First-principles data

Within the study of adsorption in HSE06 (starting from r2SCAN's structures), a (101̄0) slab of hexagonal BaSn₃ in P6₃/mmc, No. 194 is found to have a hybrid-DFT (HSE06) adsorption energy for *H of 0.44 eV, an energy of adsorption of CO from the Heyd–Scuseria–Ernzerhof (HSE06) functional of -0.31 eV and a difference in adsorption energy (H minus CO) at the HSE06 level of 0.75 eV. Within hybrid DFT (HSE06), monoclinic Ca₈CoMn₈Si₇O₃₂ in Cm, No. 8 is found to have a cell volume per atom of 12.7 A^3/atom. CuHg2AlSe4 in I-4 was studied in hybrid DFT (HSE06), where its theoretical E_g equals 0.83 eV. orthorhombic LaMg₅Zn₂ in Immm, No. 71 was studied in DFT (r2SCAN), where its bulk modulus B_0 equals 47 GPa. A neutral missing O atom (V_O) in monoclinic Zn₃Ni₃(AsO₄)₄ in P2₁/c, No. 14 was studied in r2SCAN+U, where its vacancy-induced Δμ_tot equals 0.00 μ_B. Within DFT (r2SCAN), a (001) slab of monoclinic Ti₈O₉ in C2/m, No. 12 is found to have a γ_surf of 1.39 J/m². orthorhombic Y₂InAl₂ in Cmmm, No. 65 was studied in r2SCAN+rVV10, where its theoretical E_g equals 0.00 eV. Within r2SCAN+rVV10, orthorhombic K₂ZnTe₂ in Ibam, No. 72 is found to have a ρ_calc of 3.80 g/cc, an energy relative to the most stable decomposition products of -50 meV per atom and a cohesive energy of 2.73 eV/atom.